DFT results

| Crystal | Symmetry | System | Theory | Remark | Result |
|---|---|---|---|---|---|
| bare Ru(0001) surface | - | bis(ethylcyclopentadienyl)ruthenium adsorbed on a full inhibitor layer of chlorotrimethylsilane (bound by SiMe3Cl → SiC3H8Cl* + ½ H2; 1.9 per nm²), less one molecule per cell,, 1.57 nm² cell | transition-state theory on rev-vdW-DF2//r2SCAN+rVV10 | not checked against measurements; the inhibitors move aside, over an unknown barrier; the reference layer relaxed to a lower form; with estimated vibrations | activation energy of non-dissociative desorption at 250 °C (Arrhenius) 1.61 eV; log10(k_des/s⁻¹) for molecular desorption at 150 °C -0.8; log10(k_des/s⁻¹) for molecular desorption at 250 °C 3.0; log10(k_des/s⁻¹) for molecular desorption at 350 °C 5.4 |
| amorphous SiO2 with 4.1 OH per nm² | - | (1-ethyl-1,4-cyclohexadiene)(ethylbenzene)ruthenium adsorbed on a full inhibitor layer of acetic acid (bound by AcOH + OH* → C2H3O2* + H2O; 3.4 per nm²), 1.45 nm² cell, gas at 10 Pa | transition-state theory on HSE06-D3(BJ)//r2SCAN+rVV10 | not checked against measurements; one patch of a glass that a learned potential made; the slab has a lower form; with estimated vibrations | log₁₀ of the equilibrium fractional surface coverage of the undissociated molecule at 250 °C, reactions excluded -7.9 |
| wurtzite BeO | P63mc | B on Be's site, in its lowest form at each charge | DD-r2SCAN | not checked against measurements | algebraically smallest eigenvalue of P_ij, the elastic dipole tensor, in the -3 charge state with E_F at the valence-band edge (positive if the crystal expands) 13.6 eV; intermediate principal value of the elastic dipole tensor (positive = expansive) for charge state -3, Fermi level at the VBM 27.6 eV; most positive principal value of the elastic dipole tensor for charge state -3, Fermi level pinned at the VBM (positive for an expansive defect) 47.4 eV |
| InGaZnO4 | P2/m | W on In's site next to a vacancy of Ga, Ga and Zn ordered in rows, charge +1, spin 1/2, on the In site with 6 O at a mean 2.19 Å, about C1 symmetry, nucleus: O with 2 Ga at 1.88 to 1.91 Å and 1 Zn at 2.00 Å, 2.59 Å from the atom with the most spin | r2SCAN on HSE06 geometries | not fully relaxed; in a test radical the isotropic part was over 25% off the all-electron value | a_iso(¹⁷O) -6.53 MHz; ¹⁷O dipolar hyperfine coupling T (A∥ = a_iso + 2T) -8.02 MHz |
| the gas-phase dissociative ionization e⁻ + PtI → Pt + I⁺ + 2 e⁻ | - | - | r2SCAN-D4//ωB97X-D3(BJ) | not checked against measurements; includes a large, rough spin-orbit shift; a ground state's spin is unsure | thermodynamic energy threshold E_thr at 0 K 12.99 eV |
| amorphous mixed oxide of indium, gallium and zinc in the atomic proportions 2:1:3 | - | O atom (bonded to 1 In, 1 Ga and 2 Zn; to 2 In and 2 Zn without the defect; 2.76 Å from the defect) at an O vacancy holding one H (charge -1; as H on metal; the missing O was bonded to 1 In and 2 Zn; nearest metals Zn at 1.9 Å, Zn at 2.2 Å, In at 2.4 Å, In at 2.8 Å and Zn at 3.1 Å) | r2SCAN | such values missed their lab check; a learned potential made the glass; it may ionize in a larger cell; metals trap two of the electrons, and in HSE06 such forms are almost never as stable as charge +1 | ¹⁷O NMR quadrupolar coupling parameter C_Q -2.46 MHz; asymmetry parameter of the nuclear quadrupole interaction 0.36 |
| reaction of SiBr4 with HI to form SiBr3I and HBr in the gas phase | - | - | PBE0-D3(BJ)//ωB97X-D3(BJ) | - | enthalpy of reaction at 298 K 8.4 kJ mol⁻¹ |
| monoclinic ZrO2 | P21/c | sulfur substitutional on oxygen, on the O site with 3 Zr neighbours at a mean 2.09 Å, net spin 1 μB at charge +1 and 0 μB at charge 0 | HSE06 + one-dimensional multiphonon theory | it has rearranged away from the named sites; one charge is never the lowest (negative U); the host also self-traps holes; depends on where the coupling is taken; such values missed their lab check badly, and real capture can be far faster | direct nonradiative multiphonon hole capture cross section at T = 300 K, initial charge state 0 4.4e-16 cm²; direct nonradiative multiphonon hole capture cross section at T = 150 K, initial charge state 0 4.3e-16 cm²; direct nonradiative multiphonon hole capture cross section at T = 450 K, initial charge state 0 5.5e-16 cm²; nonradiative hole capture coefficient at 300 K, direct multiphonon emission, for a centre initially in charge state 0 2.8e-09 cm³/s; thermal activation energy of σ_p near 300 K, hole capture by the defect in charge state 0 0.01 eV |
| Al(CH3)2Br* ⟶ Al(CH3)2* + Br* at the Al-terminated (110) facet of γ-phase TiAl | - | - | optB88-vdW//rev-vdW-DF2 | this method puts whole depositions too far uphill | reaction energy E_rxn, non-interacting separate adsorbates 0.30 eV |
| Ta(NH)I2_ads → Ta(HI)NI_ads on TaN(10-11) (ε phase, N surface termination) | - | - | optB88-vdW//rev-vdW-DF2 | this method puts whole depositions too far uphill | reaction energy E_rxn, non-interacting separate adsorbates 1.99 eV |
| fluorosilicate glass (SiOF) with 7% F (modelled as Si36F8O68) | - | one N2 molecule, at one cell's lowest site, centred 3.18 Å from the nearest atom of the undisturbed glass, closest contact N to O 3.00 Å | PBE0-D3(BJ) on r2SCAN+rVV10 geometries | not checked against measurements; the glass is a bond-switching model | solution energy (relative to the free gas, negative if bound) -0.27 eV |
| dimer-reconstructed Si(100)-(2×1) surface with each dimer atom capped by one Br | - | etch step Br2(g) → Br (near the surface, with no covalent bond to it) + Br (on its neighbour Si), with none of the surface's bonds parted, where Br isn't free, but shares its unpaired electron with Br, 2.9 Å away (the first reaction of Br2 near the Si-Si back bond of (*Si)2(*SiBr)SiBr), 1.18 nm² cell | r2SCAN+rVV10 | a structure isn't fully relaxed | change in zero-point energy from the separated reactants to the product -0.01 eV |
| amorphous mixed oxide of indium, gallium and zinc in the atomic proportions 3:1:2 | - | In atom (bonded to 5 O; to 6 O without the defect; 2.40 Å from the defect) at an O vacancy holding one H (charge +1; as H on metal; the missing O was bonded to 2 In and 1 Ga; nearest metals Ga at 1.8 Å, In at 2.2 Å, In at 2.4 Å, Ga at 3.4 Å and Zn at 3.5 Å) | HSE06 on r2SCAN geometries | such values missed their lab check, which had only other elements; a learned potential made the glass | QCC C_Q for In-115 -189 MHz |
| amorphous TiO2 with 4.1 OH per nm² | - | reaction O-H* + HfCl4 → O-HfCl3* + HCl at a full inhibitor layer of butanethiol (bound by BuSH + OH* → C4H9S* + H2O; 2.7 per nm²), 1.46 nm² cell, gas at 10 Pa | transition-state theory on HSE06-D3(BJ)//r2SCAN+rVV10 | not checked against measurements; an unconfirmed saddle; one patch of a glass that a learned potential made; with estimated vibrations | log₁₀ of the net reaction rate per surface site (s⁻¹) at 150 °C, side reactions ignored -1.5; log₁₀ of the net reaction rate per surface site (s⁻¹) at 250 °C, side reactions ignored 1.8; log₁₀ of the net reaction rate per surface site (s⁻¹) at 350 °C, side reactions ignored 3.7 |
| a-HfO2 with an OH site density of 6.7 sites/nm² | - | bis(ethylcyclopentadienyl)ruthenium adsorbed on a full inhibitor layer of acetylacetone (enol) (bound by Hacac + OH* → C5H7O2* + H2O; 3.3 per nm²), 1.19 nm² cell | optB88-vdW//r2SCAN+rVV10 | not checked against measurements; crowded by its periodic images; one patch of a glass that a learned potential made | molecular ΔE_ads (negative for binding) -1.05 eV |
| solution equilibrium [MoO4]^2- + C6H6O <=> [MoO3(C6H5O)(OH)]^2- with water as the solvent | - | ligand, in any protonation state: phenolate | DLPNO-CCSD(T)/CBS//B3LYP-D4 plus ωB97M-V/SMD solvation with no outer waters | not checked against measurements, and ωB97M-V/SMD's mean absolute error on binding constants is 8.1 log units | log K value for the reaction at 25 °C -8.7 |
| gaseous GaF3 | - | name: gallium trifluoride | PBE0-D3(BJ)//ωB97X-D3(BJ) | - | ionisation energy (vertical) 14.39 eV |
| Cl on O's site in amorphous Ga2O3 | - | charge +1, as a chloride ion, with Cl bonded to Ga at 2.17 Å, Ga at 2.27 Å, Ga at 2.42 Å | r2SCAN | a learned potential made the glass | ω_max of the defect (harmonic, host fixed) 398 cm^-1; QTAIM charge of that Cl atom -0.61 e |
| amorphous RuO2 film on Ru(0001) bearing 3.8 OH/nm² (model of the native oxide on Ru) | - | reaction Ru(tmm)(CO)3 → Ru(tmm)(CO)2* + CO (Ru(tmm)(CO)3 = tricarbonyl(trimethylenemethane)ruthenium) at a full inhibitor layer of aniline (bound by aniline + OH* → C6H6N* + H2O; 3.8 per nm²), less one molecule per cell,, 1.57 nm² cell | optB88-vdW//r2SCAN+rVV10 | not checked against measurements; its electronic state is in doubt; one patch of a glass that a learned potential made | energy of the separated products relative to the separated reactants 0.50 eV |
| amorphous Ga-Zn oxide (Ga:Zn = 2:1) | - | Zn atom (neighbours O at 1.89, 1.94 and 1.98 Å; nearest metal Ga at 2.80 Å; 1.93 Å from the defect) at an O vacancy (charge +1; the missing O was bonded to 2 Ga and 1 Zn; nearest metals Zn at 1.9 Å, Ga at 2.1 Å, Ga at 2.3 Å, Ga at 3.5 Å and Zn at 3.8 Å) | HSE06 on r2SCAN geometries | a learned potential made the glass; this form is never the stable one in HSE06 | s-orbital spin population in the atom's PAW sphere 0.030 electrons; p contribution to the atom's net spin in its projector augmented-wave (PAW) sphere 0.043 electrons; net spin of d character in the atom's projector augmented-wave sphere 0.017 electrons |
| AlCl_ads + H_ads → Al_ads + HCl_ads on aluminum-terminated Al3Ta(110) | - | - | rev-vdW-DF2 | this method puts whole depositions too far uphill | reaction energy E_rxn, non-interacting separate adsorbates 1.00 eV |
| HfZrO4 | Pc | silver substitutional on hafnium, an ordered alloy, in its lowest form at each charge | HSE06 | not checked against measurements | algebraically smallest eigenvalue of P_ij, the elastic dipole tensor, in the -3 charge state with E_F at the valence-band edge (positive if the crystal expands) 10.7 eV; intermediate principal value of the elastic dipole tensor (positive = expansive) for charge state -3, Fermi level at the VBM 20.9 eV; most positive principal value of the elastic dipole tensor for charge state -3, Fermi level pinned at the VBM (positive for an expansive defect) 23.5 eV |
| adsorbed CHCO on Co(0001) | - | - | rev-vdW-DF2 | this method missed its lab check | formation energy w.r.t. CH4(g) + H2O(g) + H2(g) 2.45 eV |
| Hf2Si | I4/mcm | 0.2 at.% excess Hf | r2SCAN + dilute-defect thermodynamics | this method missed its lab check on diffusion in compounds; a lower path may exist | Q_eff for basal-plane diffusion via Si vacancies at 300 °C, E_f + E_m 6.83 eV; total effective activation energy Q for diffusion perpendicular to the c axis by the Hf antisite/vacancy defect pair at 300 °C, sum of formation and migration terms 5.93 eV; total effective activation energy Q for diffusion perpendicular to the c axis by the Si antisite/vacancy defect pair at 300 °C, sum of formation and migration terms 13.27 eV; Q_2V,eff (⟂ c, 300 °C), E_f,2V + E_m,2V 6.75 eV; in-plane (basal) effective diffusion activation energy for interstitial Hf at 300 °C, sum of formation and migration energies 6.72 eV; in-plane (basal) effective diffusion activation energy for interstitial Si at 300 °C, sum of formation and migration energies 8.61 eV |
| Ir | Fm-3m | Cu on Ir's site at the 1/2⟨110⟩ edge dislocation, Burgers vector 1/2⟨110⟩, line along ⟨112⟩, glide plane (111), one defect per 9.4 Å of line | PBEsol | - | shortest interatomic distance to Cu at the core 2.51 Å; Löwdin charge on Cu at the dislocation core 0.55 e; distance of the lowest-energy site from the dislocation core centre 1.8 Å; excess Voronoi volume of the lowest-energy site, evaluated in the undecorated dislocation core -1.8 % |
| HCHO* → CH2* + O* on Mo5Si3(110) | - | - | non-spin-polarized r2SCAN+rVV10//rev-vdW-DF2 | the same calculation in rev-vdW-DF2 missed its lab check; these minima needn't be the lowest | forward reaction barrier relative to the local minimum directly before the TS 1.168 eV; reverse activation energy relative to the adjacent product-side local minimum 2.110 eV |
| lanthanum–bismuth neutral-atom pair in isolation | - | lowest electronic state found, classical scattering by the repulsive part of the potential, by centre-of-mass energy | scalar-relativistic MP2 | not checked against measurements | σ_m at 100 eV 6.74 Å²; σ_m at 300 eV 4.24 Å²; σ_m at 1000 eV 2.40 Å²; σ_m at 3000 eV 1.34 Å² |
| amorphous SiBCN with 8 at.% H (Si28B24N54C8H10 model) | - | reaction B-N + NH3 → B-NH2 + H-N of one molecule with one B-N bond, at one 1.44 Å bond picked as typical, with the attacked B bonded to 2 N and 1 C, and the leaving N to 2 B and 1 Si at angles of 98° and 129° to the bond | transition-state theory on r2SCAN+rVV10 | not checked against measurements; the glass is a bond-switching model; the attacked bond doesn't fully break; no tunnelling or back reaction | decadic logarithm of the kinetic prefactor in s⁻¹ with the zero-point vibrational term at 25 °C 15.1; decadic logarithm of the kinetic prefactor in s⁻¹ with the zero-point vibrational term at 400 °C 14.1; decadic logarithm of the kinetic prefactor in s⁻¹ with the zero-point vibrational term at 900 °C 13.9 |
| monoclinic (P21/c) Hf0.25Zr0.75O2 with Sr on 3.12% of the cation sites and compensating vacancies on 1.56% of the O sites | - | stress-free, one quasi-random Zr24Hf7SrO63 cell | LDA | not checked against measurements | average high-frequency dielectric constant ε_∞ 5.16 |
| Pt | Fm-3m | W on Pt's site at the intrinsic stacking fault on (111) | r2SCAN | not checked against measurements | segregation energy at the site closest to the fault plane (negative = bound) -0.058 eV |
| pristine W(110) | - | surface W atom (bonded to H and 10 W, and to Si of the adsorbate; level with the adsorbate-free surface's top heavy atom; one of 3 alike) beside the adsorbed product of the step SiH4 → SiH3* + H*, coverage 0.88 per nm² | r2SCAN+rVV10 | the product may have lower forms | W-H bond distance 2.00 Å; shortest W–W bond 2.72 Å; largest bond length d(W–W) 3.23 Å; length of the W-Si bond to the adsorbed species 2.49 Å |
| Ruddlesden-Popper-type Sr3Ti2O7 with 2 La and 2 Al substituting for Sr and Ti, respectively, per 2 formula units | - | lowest arrangement found, stress-free, space group Cmcm, the ideal Ruddlesden-Popper cell's axes a ≤ b | r2SCAN+rVV10 | not checked against measurements | a 3.820 Å; cell length b 3.820 Å; c-axis length 20.220 Å; V/Z 147.51 Å³; average bond angle at the anions bridging octahedra 174.2 ° |